First-principles data

amorphous In-Ga oxide (In:Ga = 1:2), Ga atom (neighbours O at 1.90, 1.98, 1.99, 2.00 and 2.00 Å; nearest metal Ga at 3.22 Å), defect-free, quenched sample 3
functional: r2SCAN ΔSCF
remark: not checked against measurements; a learned potential made the glass
Ga 2p chemical shift in binding energy, referenced to the average of all Ga sites in the defect-free film: 0.31 eV

amorphous InGaZnO_x (In/Ga/Zn molar ratio 2/3/1), metal atom (of those within 4 Å) whose 1s level changes most at an O vacancy (charge +2)
functional: LAK ΔSCF on r2SCAN geometries
remark: not checked against measurements; a learned potential made the glass; without the cell's charged background, about 0.2 eV higher per unit of positive charge; some sites include a lasting rearrangement of the glass
mean shift in Ga 2p core-electron binding energy (ΔCEBE) across 18 sites where the atom is gallium, measured from that element's average in the defect-free film: 0.36 eV
min. ΔBE(Ga 2p) (18 Ga sites, vs. mean Ga BE of the defect-free film): -0.36 eV
ΔBE(Ga 2p) relative to the Ga mean in the defect-free film (max of 18 Ga sites): 0.99 eV
mean shift in In 3d core-electron binding energy (ΔCEBE) across 14 sites where the atom is indium, measured from that element's average in the defect-free film: 0.51 eV
min. ΔBE(In 3d) (14 In sites, vs. mean In BE of the defect-free film): -0.27 eV
ΔBE(In 3d) relative to the In mean in the defect-free film (max of 14 In sites): 1.09 eV

amorphous InGaZnO_x (In/Ga/Zn molar ratio 1/2/1), Ga atom (with a share of the trapped electrons; neighbours O at 1.85, 1.87 and 1.87 Å; nearest metal Zn at 2.48 Å; 1.28 Å from the defect) at an O vacancy (charge 0; the missing O was bonded to 2 Ga and 2 Zn; nearest metals Ga at 1.3 Å, Zn at 1.8 Å, Zn at 2.0 Å, Ga at 2.4 Å and Ga at 3.2 Å)
functional: LAK ΔSCF on r2SCAN geometries
remark: not checked against measurements; a learned potential made the glass; includes a lasting rearrangement of the glass
Ga 2p chemical shift in binding energy, referenced to the average of all Ga sites in the defect-free film: -0.32 eV

amorphous Ga-Zn-O with Ga:Zn = 1:2, Ga atom (neighbours O at 1.84, 1.86 and 1.87 Å; H at 1.66 Å; nearest metal Zn at 2.71 Å; 1.66 Å from the defect) at an O vacancy holding one H (charge +1; as H on metal; the missing O was bonded to 1 Ga and 2 Zn; nearest metals Ga at 1.7 Å, Zn at 1.9 Å, Zn at 3.3 Å, Zn at 3.3 Å and Ga at 3.3 Å)
functional: LAK ΔSCF on r2SCAN geometries
remark: not checked against measurements; a learned potential made the glass; without the cell's charged background, about 0.2 eV higher per unit of positive charge
Ga 2p chemical shift in binding energy, referenced to the average of all Ga sites in the defect-free film: 0.68 eV